{"formula": "titanium palladium phosphide (TiPdP)", "sg": "Pnma", "xc": "r2SCAN", "spin polarisation of the current, negative for the minority spin [%]": 19, "lowest plasma frequency of any direction [eV]": 2.00, "highest plasma frequency of any direction [eV]": 2.29, "resistivity times mean free path [10⁻¹⁶ Ω m²]": 27.8, "resistivity times mean free path, along the best axis [10⁻¹⁶ Ω m²]": 25.4, "resistivity times mean free path, along the worst axis [10⁻¹⁶ Ω m²]": 33.8}
{"formula": "Pt2SbTe2", "sg": "P63/mmc", "xc": "r2SCAN+rVV10", "spin polarisation of the current, negative for the minority spin [%]": 0.0, "root-mean-square Fermi velocity [10⁵ m/s]": 6.00, "lowest plasma frequency of any direction [eV]": 3.64, "resistivity times mean free path [10⁻¹⁶ Ω m²]": 22.0, "resistivity times mean free path, along the best axis [10⁻¹⁶ Ω m²]": 20.9, "resistivity times mean free path, along the worst axis [10⁻¹⁶ Ω m²]": 24.8}
{"formula": "tantalum sulfide (TaS2)", "sg": "R-3m", "xc": "r2SCAN", "spin polarisation of the current, negative for the minority spin [%]": 0.0, "lowest plasma frequency of any direction [eV]": 1.49, "highest plasma frequency of any direction [eV]": 5.73, "resistivity times mean free path [10⁻¹⁶ Ω m²]": 14.0, "resistivity times mean free path, along the best axis [10⁻¹⁶ Ω m²]": 9.7, "resistivity times mean free path, along the worst axis [10⁻¹⁶ Ω m²]": 123.3}
{"formula": "bismutohauchecornite (Bi2Ni9S8)", "xc": "r2SCAN+rVV10", "spin polarisation of the current, negative for the minority spin [%]": 0.0, "root-mean-square Fermi velocity [10⁵ m/s]": 2.80, "lowest plasma frequency of any direction [eV]": 2.03, "resistivity times mean free path [10⁻¹⁶ Ω m²]": 33.4, "resistivity times mean free path, along the best axis [10⁻¹⁶ Ω m²]": 28.1, "resistivity times mean free path, along the worst axis [10⁻¹⁶ Ω m²]": 36.8}
{"formula": "Sr-Mg-Ga compound SrMgGa", "sg": "P4/nmm", "xc": "r2SCAN", "spin polarisation of the current, negative for the minority spin [%]": 0.0, "lowest plasma frequency of any direction [eV]": 1.84, "highest plasma frequency of any direction [eV]": 4.56, "resistivity times mean free path [10⁻¹⁶ Ω m²]": 18.6, "resistivity times mean free path, along the best axis [10⁻¹⁶ Ω m²]": 13.4, "resistivity times mean free path, along the worst axis [10⁻¹⁶ Ω m²]": 79.4}
{"formula": "MgNi3Be2", "sg": "P4/mmm", "xc": "r2SCAN", "spin polarisation of the current, negative for the minority spin [%]": 0.0}
{"formula": "Zn-Ga compound ZnGa", "sg": "R-3m", "xc": "r2SCAN+rVV10", "spin polarisation of the current, negative for the minority spin [%]": 0.0, "root-mean-square Fermi velocity [10⁵ m/s]": 16.73, "lowest plasma frequency of any direction [eV]": 8.41, "resistivity times mean free path [10⁻¹⁶ Ω m²]": 7.3, "resistivity times mean free path, along the best axis [10⁻¹⁶ Ω m²]": 6.3, "resistivity times mean free path, along the worst axis [10⁻¹⁶ Ω m²]": 11.2}
{"formula": "Ra5Ge3", "sg": "I4/mcm", "xc": "r2SCAN", "spin polarisation of the current, negative for the minority spin [%]": 0.0, "lowest plasma frequency of any direction [eV]": 1.18, "highest plasma frequency of any direction [eV]": 1.90, "resistivity times mean free path [10⁻¹⁶ Ω m²]": 72.9, "resistivity times mean free path, along the best axis [10⁻¹⁶ Ω m²]": 60.0, "resistivity times mean free path, along the worst axis [10⁻¹⁶ Ω m²]": 128.1}
{"formula": "yttrium nickel phosphide (YNi4P2)", "sg": "P42/mnm", "xc": "r2SCAN+rVV10", "spin polarisation of the current, negative for the minority spin [%]": 0.0, "root-mean-square Fermi velocity [10⁵ m/s]": 2.23, "lowest plasma frequency of any direction [eV]": 2.47, "resistivity times mean free path [10⁻¹⁶ Ω m²]": 16.8, "resistivity times mean free path, along the best axis [10⁻¹⁶ Ω m²]": 13.1, "resistivity times mean free path, along the worst axis [10⁻¹⁶ Ω m²]": 19.5}
{"formula": "La2SiBr2", "sg": "C2/m", "xc": "r2SCAN+rVV10", "spin polarisation of the current, negative for the minority spin [%]": 0.0, "root-mean-square Fermi velocity [10⁵ m/s]": 3.48, "lowest plasma frequency of any direction [eV]": 0.46, "resistivity times mean free path [10⁻¹⁶ Ω m²]": 55.8, "resistivity times mean free path, along the best axis [10⁻¹⁶ Ω m²]": 22.5, "resistivity times mean free path, along the worst axis [10⁻¹⁶ Ω m²]": 280.4}
{"formula": "Ba-Au-Bi compound BaAu2Bi2", "sg": "P21/m", "xc": "PBE", "spin polarisation of the current, negative for the minority spin [%]": 0.0, "ratio of the middle to the lowest plasma frequency": 2.5}
{"formula": "Th-Pt-Cd compound Th3PtCd5", "sg": "P-62m", "xc": "r2SCAN", "spin polarisation of the current, negative for the minority spin [%]": 0.0, "lowest plasma frequency of any direction [eV]": 1.88, "highest plasma frequency of any direction [eV]": 2.25, "resistivity times mean free path [10⁻¹⁶ Ω m²]": 40.9, "resistivity times mean free path, along the best axis [10⁻¹⁶ Ω m²]": 37.6, "resistivity times mean free path, along the worst axis [10⁻¹⁶ Ω m²]": 42.8}
{"formula": "Ru-Cu-Be compound RuCuBe2", "sg": "P4/mmm", "xc": "r2SCAN", "spin polarisation of the current, negative for the minority spin [%]": 0.0, "lowest plasma frequency of any direction [eV]": 4.84, "highest plasma frequency of any direction [eV]": 6.35, "resistivity times mean free path [10⁻¹⁶ Ω m²]": 9.8, "resistivity times mean free path, along the best axis [10⁻¹⁶ Ω m²]": 8.3, "resistivity times mean free path, along the worst axis [10⁻¹⁶ Ω m²]": 14.9}
{"formula": "calcium germanide (Ca5Ge3)", "sg": "I4/mcm", "xc": "r2SCAN", "spin polarisation of the current, negative for the minority spin [%]": 0.0, "lowest plasma frequency of any direction [eV]": 0.77, "highest plasma frequency of any direction [eV]": 0.79, "resistivity times mean free path [10⁻¹⁶ Ω m²]": 186.3, "resistivity times mean free path, along the best axis [10⁻¹⁶ Ω m²]": 166.3, "resistivity times mean free path, along the worst axis [10⁻¹⁶ Ω m²]": 198.2}
{"formula": "hafnium molybdenum silicide (HfMoSi)", "sg": "P-62m", "xc": "r2SCAN", "spin polarisation of the current, negative for the minority spin [%]": -19, "lowest plasma frequency of any direction [eV]": 2.13, "highest plasma frequency of any direction [eV]": 3.29, "resistivity times mean free path [10⁻¹⁶ Ω m²]": 18.4, "resistivity times mean free path, along the best axis [10⁻¹⁶ Ω m²]": 11.8, "resistivity times mean free path, along the worst axis [10⁻¹⁶ Ω m²]": 25.5}
{"formula": "Cd-In compound Cd3In", "sg": "Pm-3m", "xc": "r2SCAN+rVV10", "spin polarisation of the current, negative for the minority spin [%]": 0.0, "root-mean-square Fermi velocity [10⁵ m/s]": 15.83, "lowest plasma frequency of any direction [eV]": 9.67, "resistivity times mean free path [10⁻¹⁶ Ω m²]": 8.5, "resistivity times mean free path, along the best axis [10⁻¹⁶ Ω m²]": 8.5, "resistivity times mean free path, along the worst axis [10⁻¹⁶ Ω m²]": 8.5}